DFT results

tungsten semicarbide (P-31m, No. 162), beryllium-for-carbon substitution (Be_C), lowest-energy inequivalent site
functional: RPBE on r²SCAN geometries
remark: not checked against measurements
solution energy of Be relative to bulk Be and diamond: 1.57 eV

gas-phase dissociative ionization e⁻ + TeH(OtBu) → Te(OtBu) + H⁺ + 2 e⁻
functional: ωB97M-V//ωB97X-D3(BJ)
remark: not checked against measurements
thermochemical onset at 0 K: 16.03 eV